{"compound": "Rh2FeAl", "space_group": "No. 123", "method": "r2SCAN", "g(EF) [per eV per atom]": 0.38}
{"compound": "FeSi3", "space_group": "P21/m", "system": "57Fe Mössbauer spectrum", "method": "r2SCAN", "isomer shift (IS) at the Fe site relative to α-Fe [mm/s]": 0.05, "iron quadrupole splitting Δ [mm/s]": 0.72, "Vzz(Fe) [×10²¹ V/m²]": 3.78, "EFG asymmetry parameter η at the Fe site": 0.94}
{"compound": "CaMnP2O7", "space_group": "P21/c", "method": "r2SCAN+U", "size of the Mn NMR quadrupolar coupling CQ [MHz]": 46.8, "highest Mn NQR frequency [MHz]": 13.7}
{"compound": "La2Ni3Si5", "space_group": "No. 72", "method": "r2SCAN", "g(EF) [per eV per atom]": 0.30}
{"compound": "C12H16NiO2S8", "space_group": "No. 2", "method": "r2SCAN+rVV10", "number of electrons in occupied 3d states per Ni atom": 8.6, "occupied Ni 3d band center relative to the valence band maximum [eV]": -1.80, "number of electrons in occupied 1s states per H atom": 0.7, "occupied H 1s band center relative to the valence band maximum [eV]": -5.71, "number of electrons in occupied 2p states per C atom": 2.8, "occupied C 2p band center relative to the valence band maximum [eV]": -5.55}
{"compound": "NbW2B4", "space_group": "No. 71", "method": "r2SCAN", "ε′(633 nm)": -15, "imaginary relative permittivity (2nk) at 633 nm": 26}
{"compound": "La3RhIn3Pb2", "space_group": "No. 189", "method": "r2SCAN", "absorption cross section per unit volume of a small sphere in water from 400 to 700 nm [μm²/μm³]": 12, "absorption cross section per unit volume of a small sphere in water from 700 to 1350 nm [μm²/μm³]": 4.1}
{"compound": "ScAu2", "space_group": "I4/mmm", "method": "r2SCAN", "K0 [GPa]": 132}
{"compound": "Sc2MgPd4Sn", "space_group": "No. 166", "method": "r2SCAN", "density of states at the Fermi level with spin-orbit coupling [per eV per atom]": 0.37}
{"compound": "Ba2NiAgZn6", "space_group": "No. 225", "method": "r2SCAN", "ε′(633 nm)": 5.5, "imaginary relative permittivity (2nk) at 633 nm": 28}
{"compound": "Li2MgZrO4", "space_group": "No. 119", "method": "r2SCAN+SOC", "valence-band spin splitting Δv [meV]": 3, "conduction band spin-splitting energy [meV]": 0.00}
{"compound": "SrLaBi", "space_group": "I4/mmm", "method": "r2SCAN+rVV10", "volume [Å^3/atom]": 36.1}
{"compound": "Pd3Ag2Ga8", "space_group": "No. 10", "method": "r2SCAN", "mean Bader atomic volume of palladium [Å3]": 18.4, "mean Bader atomic volume of silver [Å3]": 19.9, "mean Bader atomic volume of gallium [Å3]": 16.1}
{"compound": "NaPuMo2O8", "space_group": "No. 82", "method": "r2SCAN", "heat of formation [eV per atom]": -2.54}
{"compound": "CaPt6Ga4", "space_group": "No. 187", "method": "r2SCAN", "number of electrons in occupied 5d states per Pt atom": 9.0, "Pt 5d-band center vs. EF (occupied states) [eV]": -3.61, "number of electrons in occupied 4s states per Ga atom": 1.2, "Ga 4s-band center vs. EF (occupied states) [eV]": -7.42, "number of electrons in occupied 4p states per Ga atom": 2.3, "Ga 4p-band center vs. EF (occupied states) [eV]": -4.34}
{"compound": "LaIrPd2Al4", "space_group": "R-3m", "method": "r2SCAN", "shortest Ir–Al bond length [Å]": 2.55, "shortest Pd–Al bond length [Å]": 2.57, "shortest La–Al bond length [Å]": 3.22}